{"formula": "NiHfGe", "sg": "#187", "xc": "PET-OMat-S (machine-learned potential)", "GH [GPa]": 70.17, "E_Hill [GPa]": 181.8, "C11 [GPa]": 272.5, "C12 [GPa]": 115.5, "C13 [GPa]": 114.3, "C33 [GPa]": 156.3}
{"formula": "AgC₂N₃", "sg": "#63", "xc": "LDA", "remark": "doubtful: it includes the strain energy of another functional's geometry", "formation energy per atom [eV/atom]": 0.35}
{"formula": "Zr2Ge", "sg": "I4/mcm", "xc": "GGA-PBEsol", "bulk modulus B [GPa]": 130}
{"formula": "Sc₂SeSF₂", "sg": "#11", "case": "4 + 4 superlattice", "xc": "GGA-PBEsol", "average volume per atom [Å³/atom]": 14.1}